Computed values

We ran r2SCAN+rVV10 on WF6 adsorbed on model SiOCH: methylated a-SiO2, 2.8 Si-CH3 nm⁻², 1.4 OH nm⁻² (surface cell area 1.45 nm²) (remark: not checked against measurements; one patch of a glass that a learned potential made; the slab may have a lower form) and found that its non-dissociative adsorption energy (negative if bound) is -0.52 eV.